Calculated properties

Si4GeSn3 [R3]
functional: MACE-MPA-0 (machine-learned potential)
VRH shear modulus G: 14.93 GPa
Young's modulus (Voigt–Reuss–Hill average): 40.49 GPa
single-crystal elastic constant C11: 63.49 GPa
single-crystal elastic constant C12: 37.36 GPa
single-crystal elastic constant C13: 37.85 GPa
single-crystal elastic constant C33: 68.96 GPa

V3PtB4 [Pmmm]
functional: PET-OMat-S (machine-learned potential)
VRH shear modulus G: 162.2 GPa
Young's modulus (Voigt–Reuss–Hill average): 401.4 GPa
ν (Hill average): 0.237
polycrystalline longitudinal sound velocity: 7.421 km s⁻¹
shear sound speed (polycrystalline): 4.355 km s⁻¹
ΘD (elastic): 678.8 K

K4AuICl2 [P2/m]
functional: GGA-PBEsol
VRH shear modulus G: 7.62 GPa
Young's modulus (Voigt–Reuss–Hill average): 19.54 GPa
maximum zone-centre vibrational frequency of the computational cell: 149.3 cm⁻¹
ν (Hill average): 0.282
polycrystalline longitudinal sound velocity: 2.765 km s⁻¹
shear sound speed (polycrystalline): 1.523 km s⁻¹

Li4CaP2 [R-3m]
functional: PET-OMat-S+D3(BJ) (machine-learned potential)
VRH shear modulus G: 46.59 GPa
Young's modulus (Voigt–Reuss–Hill average): 106.7 GPa
single-crystal elastic constant C11: 125.9 GPa
single-crystal elastic constant C12: 18.44 GPa
single-crystal elastic constant C13: 14.55 GPa
single-crystal elastic constant C33: 106.2 GPa

Au3Ag2In [P-6m2]
functional: PET-OMAD-S (machine-learned potential)
VRH shear modulus G: 22.01 GPa
Young's modulus (Voigt–Reuss–Hill average): 62.14 GPa
single-crystal elastic constant C11: 137.8 GPa
single-crystal elastic constant C12: 115.5 GPa
single-crystal elastic constant C13: 94.79 GPa
single-crystal elastic constant C33: 165.4 GPa

CsLiZnF6 [P312]
functional: PET-MAD-S 1.6 (machine-learned potential)
VRH shear modulus G: 10.06 GPa
Young's modulus (Voigt–Reuss–Hill average): 26.27 GPa
single-crystal elastic constant C11: 39.22 GPa
single-crystal elastic constant C12: 18.31 GPa
single-crystal elastic constant C13: 13.64 GPa
single-crystal elastic constant C33: 33.91 GPa

MgCd2BeSSe3 [Pm]
functional: PET-OMAD-S (machine-learned potential)
VRH shear modulus G: 18.82 GPa
Young's modulus (Voigt–Reuss–Hill average): 50.57 GPa
ν (Hill average): 0.344
polycrystalline longitudinal sound velocity: 4.135 km s⁻¹
shear sound speed (polycrystalline): 2.017 km s⁻¹
ΘD (elastic): 235.0 K

LaYGe2 [Amm2]
functional: SevenNet-l3i5 (machine-learned potential)
VRH shear modulus G: 27.33 GPa
Young's modulus (Voigt–Reuss–Hill average): 72.19 GPa
ν (Hill average): 0.321
polycrystalline longitudinal sound velocity: 4.107 km s⁻¹
shear sound speed (polycrystalline): 2.110 km s⁻¹
ΘD (elastic): 239.9 K